Within PET-OMat-S (machine-learned potential), Ca₈Co in Fm3̄m is found to have an enthalpy of formation of 0.1 eV/atom.
Within SevenNet-0+D3(BJ) (machine-learned potential), WMoSe₄ in Pm is found to have an enthalpy of formation of -0.7 eV/atom.
Mg₅Cd in Amm2 was studied in WC (remark: doubtful: it includes the strain energy of another functional's geometry), where its enthalpy of formation equals 0.0 eV/atom.
LaScO3 in P2/c was studied in SevenNet-0 (machine-learned potential), where its enthalpy of formation equals -3.4 eV/atom.
UCoGe in P63/mmc was studied in r²SCAN (remark: doubtful), where its enthalpy of formation equals -0.3 eV/atom.
Within GGA-PBEsol, RbAlSbH in P6₃mc is found to have an enthalpy of formation of -0.3 eV/atom.
AgHg₂GaS₄ in I4̄2m was studied in GGA-PBEsol, where its enthalpy of formation equals -0.4 eV/atom.
Ta₂Ru₄CoNi in P4/mmm was studied in HSE06 (remark: doubtful: it includes the strain energy of another functional's geometry), where its enthalpy of formation equals -0.2 eV/atom.
Within r²SCAN, LaY₄AlO₉ in Cm is found to have an enthalpy of formation of -3.7 eV/atom.
HgMgSeTe in P4̄m2 was studied in PET-OMat-S (machine-learned potential), where its enthalpy of formation equals -0.6 eV/atom.
Ti₅WRu₄ in P4/mmm was studied in GGA-PBEsol, where its enthalpy of formation equals -0.6 eV/atom.
LaSc₃As₄ in Cmmm was studied in GGA-PBEsol, where its enthalpy of formation equals -1.4 eV/atom.
Hf₂Re₃Fe in R3̄m was studied in GGA-PBEsol, where its enthalpy of formation equals -0.4 eV/atom.
FeZn₆Ga₆ in C2/m was studied in GGA-PBEsol, where its enthalpy of formation equals 0.0 eV/atom.
Within HSE06, Ni₃CuInBi in P6̄m2 is found to have an enthalpy of formation of 0.1 eV/atom.
Within r²SCAN, AgCuBi₂O₂Se₂ in P4̄m2 is found to have an enthalpy of formation of -0.7 eV/atom.
Au₂CuBi in Fm3̄m was studied in GGA-PBEsol, where its enthalpy of formation equals 0.2 eV/atom.
Within SevenNet-l3i5 (machine-learned potential), Ta₅Al₂C₃ in R3̄m is found to have an enthalpy of formation of -0.6 eV/atom.
Within GGA-PBEsol, InGaPSb in Pmmm is found to have an enthalpy of formation of 0.2 eV/atom.
Within GGA-PBEsol, HgMg₄Te₅ in R3m is found to have an enthalpy of formation of -0.7 eV/atom.
Within GGA-PBEsol, SnSi5Ge6 in P3m1 is found to have an enthalpy of formation of 0.1 eV/atom.
ScFeC₂ in P4/nmm was studied in GGA-PBEsol, where its enthalpy of formation equals -0.4 eV/atom.
Within r2SCAN-L, SrMgAg₅ in I4̄m2 (remark: doubtful: it includes the strain energy of another functional's geometry) is found to have an enthalpy of formation of -0.2 eV/atom.
Within r2SCAN+SOC, Hf₂TaGe₆ in C222 (remark: doubtful: it includes the strain energy of another functional's geometry) is found to have an enthalpy of formation of -0.4 eV/atom.
Within GGA-PBEsol, La₂FeIr₄Si₃ in P4̄m2 (remark: not the ground state) is found to have an enthalpy of formation of -0.9 eV/atom.
Within AM05, Li₂MgCl₄ in Cmmm is found to have an enthalpy of formation of -1.9 eV/atom.
Zn5Se4Te in P3m1 was studied in GGA-PBEsol, where its enthalpy of formation equals -0.6 eV/atom.
Within SevenNet-l3i5 (machine-learned potential), Rh₆Al₅Ga₃ in Pm is found to have an enthalpy of formation of -0.9 eV/atom.
MnFePtNi in Pmmm was studied in WC (remark: doubtful: it includes the strain energy of another functional's geometry), where its enthalpy of formation equals -0.2 eV/atom.
Within PET-OMat-S (machine-learned potential), MgCd2Hg2Te5 in Imm2 is found to have an enthalpy of formation of -0.4 eV/atom.
Ti₂MoCo in Fm3̄m was studied in LAK (remark: doubtful: it includes the strain energy of another functional's geometry), where its enthalpy of formation equals -0.1 eV/atom.
LaMn₂In₂B in P4/mmm was studied in LAK (remark: doubtful: it includes the strain energy of another functional's geometry), where its enthalpy of formation equals -0.2 eV/atom.